{"formula": "NiCuAuZn", "sg": "Pmmm", "xc": "r2SCAN", "electric field gradient V_zz at Au [×10²¹ V/m²]": 14.4, "asymmetry parameter η of the Au EFG tensor": 0.71, "Au quadrupolar coupling constant C_Q (absolute value) [MHz]": 191, "frequency of the uppermost Au NQR line [MHz]": 103}
{"formula": "ScMgIrPt", "sg": "P4mm, tetragonal", "xc": "r2SCAN", "electric field gradient V_zz at Ir [×10²¹ V/m²]": -8.29, "asymmetry parameter η of the Ir EFG tensor": 0.00, "Ir quadrupolar coupling constant C_Q (absolute value) [MHz]": 164, "frequency of the uppermost Ir NQR line [MHz]": 81.8}
{"formula": "AuIn₂Ga₂", "sg": "P4/mbm, tetragonal", "xc": "r2SCAN", "electric field gradient V_zz at Au [×10²¹ V/m²]": 21.9, "asymmetry parameter η of the Au EFG tensor": 0.00, "Au quadrupolar coupling constant C_Q (absolute value) [MHz]": 289, "frequency of the uppermost Au NQR line [MHz]": 145}
{"formula": "Ca2RuIrO6", "sg": "C2/m", "xc": "r2SCAN", "electric field gradient V_zz at Ir [×10²¹ V/m²]": -18.7, "asymmetry parameter η of the Ir EFG tensor": 0.64, "Ir quadrupolar coupling constant C_Q (absolute value) [MHz]": 369, "frequency of the uppermost Ir NQR line [MHz]": 196}
{"formula": "Pt₂ZnAl", "sg": "I4/mmm, tetragonal", "xc": "r2SCAN", "electric field gradient V_zz at Pt [×10²¹ V/m²]": 13.9, "asymmetry parameter η of the Pt EFG tensor": 0.00}
{"formula": "BaCaIrGa", "sg": "R3m, rhombohedral", "xc": "r2SCAN+rVV10", "electric field gradient V_zz at Ir [×10²¹ V/m²]": 18.8, "asymmetry parameter η of the Ir EFG tensor": 0.00, "Ir quadrupolar coupling constant C_Q (absolute value) [MHz]": 371, "frequency of the uppermost Ir NQR line [MHz]": 185}
{"formula": "FeCo₃Ir₄", "sg": "I4/mmm, tetragonal", "xc": "r2SCAN", "electric field gradient V_zz at Fe [×10²¹ V/m²]": -1.37, "electric field gradient V_zz at Ir [×10²¹ V/m²]": 12.1, "asymmetry parameter η of the Ir EFG tensor": 0.02, "Ir quadrupolar coupling constant C_Q (absolute value) [MHz]": 238, "frequency of the uppermost Ir NQR line [MHz]": 119}
{"formula": "Y₅Au₂Sb", "sg": "I4/mcm, tetragonal", "xc": "r2SCAN", "electric field gradient V_zz at Au [×10²¹ V/m²]": -17.5, "asymmetry parameter η of the Au EFG tensor": 0.66, "Au quadrupolar coupling constant C_Q (absolute value) [MHz]": 232, "frequency of the uppermost Au NQR line [MHz]": 124}
{"formula": "Ac₂OsO₆", "sg": "P2₁/c, monoclinic", "xc": "r2SCAN", "electric field gradient V_zz at Os [×10²¹ V/m²]": -14.5, "asymmetry parameter η of the Os EFG tensor": 0.89, "Os quadrupolar coupling constant C_Q (absolute value) [MHz]": 302, "frequency of the uppermost Os NQR line [MHz]": 170}
{"formula": "Y₂Au₄Al", "sg": "R-3m, rhombohedral", "xc": "r2SCAN", "electric field gradient V_zz at Y [×10²¹ V/m²]": 0.06}
{"formula": "Cr₂IrB₂", "sg": "Pnnm, orthorhombic", "xc": "r2SCAN", "electric field gradient V_zz at Ir [×10²¹ V/m²]": 14.9, "asymmetry parameter η of the Ir EFG tensor": 0.39, "Ir quadrupolar coupling constant C_Q (absolute value) [MHz]": 293, "frequency of the uppermost Ir NQR line [MHz]": 150}
{"formula": "La₂Cu₃Au", "sg": "Fmmm, orthorhombic", "xc": "r2SCAN", "electric field gradient V_zz at Au [×10²¹ V/m²]": 30.5, "asymmetry parameter η of the Au EFG tensor": 0.03, "Au quadrupolar coupling constant C_Q (absolute value) [MHz]": 404, "frequency of the uppermost Au NQR line [MHz]": 202}
{"formula": "LuOs₃B₂", "sg": "P6/mmm, hexagonal", "xc": "r2SCAN", "electric field gradient V_zz at Os [×10²¹ V/m²]": -16.8, "asymmetry parameter η of the Os EFG tensor": 0.80}
{"formula": "RhPt₂Ge₄", "sg": "C2/m, monoclinic", "xc": "r2SCAN", "electric field gradient V_zz at Pt [×10²¹ V/m²]": 17.0, "asymmetry parameter η of the Pt EFG tensor": 0.48}
{"formula": "SrCoIrGe₂", "sg": "I-4m2, tetragonal", "xc": "r2SCAN", "electric field gradient V_zz at Ir [×10²¹ V/m²]": 2.86, "asymmetry parameter η of the Ir EFG tensor": 0.30, "Ir quadrupolar coupling constant C_Q (absolute value) [MHz]": 56.5, "frequency of the uppermost Ir NQR line [MHz]": 28.7}
{"formula": "Hf₃Pd₁₂Au", "sg": "P4/mmm, tetragonal", "xc": "r2SCAN", "electric field gradient V_zz at Au [×10²¹ V/m²]": 3.17, "asymmetry parameter η of the Au EFG tensor": 0.00, "Au quadrupolar coupling constant C_Q (absolute value) [MHz]": 42.0, "frequency of the uppermost Au NQR line [MHz]": 21.0}